{"compound": "N5Ta2V", "space_group": "P-1, no. 2", "method": "r2SCAN", "ρ_calc [g/cc]": 8.27, "energy relative to the most stable decomposition products [meV/atom]": 195, "atomization energy per atom [eV atom⁻¹]": 6.56}
{"compound": "ordered Sn0.5Ge0.5(011)", "space_group": "P2_1/m, no. 11", "method": "r2SCAN", "E_surf [J m⁻²]": 0.80}